Computed values

According to RPBE//rev-vdW-DF2, the reaction Ru(Me-amd)2(CO)2* → Ru(CH3NC(CH3)NCH2)(Me-amd)(CO)2* + H* on Ru(0001) precovered with 3.8 NH per nm² (1.59 nm² cell, Me-amd: N,N'-dimethylacetamidinate) (remark: the reactant is unbound in this method, so this means little) has an activation barrier from the adsorbed reactant of 0.56 eV.
According to r2SCAN meta-GGA, Zn replacing Ti at the (113) twin boundary in C54-phase TiSi2 (one solute per 0.72 nm² of boundary, lattice parameters ordered a < b < c) (remark: not checked against measurements; the fracture surfaces are metastable) has a Rice-Wang change in the work of separation per solute atom (negative if embrittling) (solute left where the cleavage finds it) of -0.55 eV, a change in the work of separation per area (solute left where the cleavage finds it) of -0.12 J/m² and a free-surface segregation energy from a substitutional site in bulk TiSi2 (negative if bound) (solute left where the cleavage finds it) of -2.28 eV.